Calculations on GaInCu2Pt4 [I4/mmm, #139] with HSE06 yield a calculated E_gap of 0.00 eV.